Calculated properties

- MnP-type cobalt monophosphide: rev-vdW-DF2 elastic constant C33 326 GPa, elastic constant C44 116 GPa, elastic constant C66 119 GPa
- tetragonal zirconium silicon sulfide (P4/nmm): revTPSS elastic constant C33 218 GPa, elastic constant C44 93.5 GPa, elastic constant C66 139 GPa
- tetragonal CsPb2Br5: rev-vdW-DF2 elastic constant C33 19.0 GPa, elastic constant C44 10.6 GPa, elastic constant C66 17.3 GPa
- tistarite (titanium(III) oxide): optB86b-vdW elastic constant C33 317 GPa, elastic constant C44 96.7 GPa, elastic constant C66 87.7 GPa